DFT results

gas-phase dissociation AlH2(OiPr)⁻ → AlH2 + OiPr⁻ by ωB97M-V//ωB97X-D3(BJ) (remark: not checked against measurements) => 0 K dissociation energy 3.35 eV
the gas-phase dissociation MoF2Cl3⁺ → MoF2Cl2 + Cl⁺ by ωB97M-V//ωB97X-D3(BJ) (remark: not checked against measurements) => 0 K dissociation energy 5.57 eV
gas-phase dissociation ZnMe(SiH3)⁻ → ZnMe⁻ + SiH3 by ωB97M-V//ωB97X-D3(BJ) (remark: not checked against measurements; the ion is at best metastable) => 0 K dissociation energy 2.13 eV
bond cleavage in isolated NS⁻ to give N + S⁻ by ωB97M-V//ωB97X-D3(BJ) (remark: not checked against measurements) => 0 K dissociation energy 4.00 eV
gas-phase dissociation SnCl3(NEtMe)⁻ → SnCl2(NEtMe) + Cl⁻ by ωB97M-V//ωB97X-D3(BJ) (remark: not checked against measurements) => 0 K dissociation energy 1.66 eV
gas-phase dissociation YCl3(OH2)⁻ → YCl2(OH2)⁻ (as loosely held pieces) + Cl by ωB97M-V//ωB97X-D3(BJ) (remark: not checked against measurements) => 0 K dissociation energy 5.39 eV
the gas-phase dissociation GaCl(NMe2)2⁻ → GaCl(NMe2) + NMe2⁻ by ωB97M-V//ωB97X-D3(BJ) (remark: not checked against measurements) => 0 K dissociation energy 3.25 eV
gas-phase dissociation SiCl2(OEt)⁺ → SiCl2⁺ + OEt by ωB97M-V//ωB97X-D3(BJ) (remark: not checked against measurements; a structure keeps a stray imaginary mode) => 0 K dissociation energy 5.43 eV
gas-phase dissociation InH2(SiMe3)⁺ (in loosely held pieces) → InH2⁺ + SiMe3 by ωB97M-V//ωB97X-D3(BJ) (remark: not checked against measurements) => 0 K dissociation energy 2.70 eV
the gas-phase dissociation MgMeCl⁺ → MgMe⁺ + Cl by ωB97M-V//ωB97X-D3(BJ) (remark: not checked against measurements) => 0 K dissociation energy 2.20 eV
gas-phase unimolecular decomposition of the BBrI cation to BBr + I⁺ by ωB97M-V//ωB97X-D3(BJ) (remark: not checked against measurements) => 0 K dissociation energy 5.26 eV
gas-phase reaction SnCl<sub>4</sub>⁻ → SnCl<sub>3</sub>⁻ + Cl by ωB97M-V//ωB97X-D3(BJ) (remark: not checked against measurements) => 0 K dissociation energy 1.90 eV
Cl⁺ elimination from AlCl2(NSi2H6)⁺ in vacuum to yield AlCl(NSi2H6) by ωB97M-V//ωB97X-D3(BJ) (remark: not checked against measurements) => 0 K dissociation energy 8.65 eV
the gas-phase dissociation MnI2⁺ → MnI⁺ + I by ωB97M-V//ωB97X-D3(BJ) (remark: not checked against measurements; includes a large, rough spin-orbit shift; spin-contaminated) => 0 K dissociation energy 1.27 eV
gas-phase dissociation PhOMe⁻ (in loosely held pieces) → C7H7O (SMILES [CH2]Oc1ccccc1) + H⁻, parent molecule: anisole by ωB97M-V//ωB97X-D3(BJ) (remark: not checked against measurements; the ion is at best metastable) => 0 K dissociation energy 2.93 eV
loss of Br⁻ from gaseous SnF<sub>2</sub>Br⁻ to give SnF<sub>2</sub> by ωB97M-V//ωB97X-D3(BJ) (remark: not checked against measurements) => 0 K dissociation energy 1.85 eV